Simulation summary

a-InGaZnO4 cooled at a rate of 270 × 10¹² K/s, Ga atom (bonded to 4 O; 3.79 Å from the defect) at an O vacancy (charge 0; the missing O was bonded to 2 Ga and 1 Zn; nearest metals Zn at 1.6 Å, Ga at 1.8 Å, Ga at 1.8 Å, Zn at 3.2 Å and In at 3.4 Å)
functional: LAK on r2SCAN geometries
remark: such values missed their lab check; a learned potential made the glass
⁷¹Ga C_Q: 7.8 MHz